* Li2FeCoP2 in P-4m2, #115, -0.5% equibiaxial strain in (001): PBE (remark: doubtful: the average over energy may be far from the value at the Fermi level itself, and can even change the other way) DOS within ~0.2 eV of EF 0.235 states/eV per atom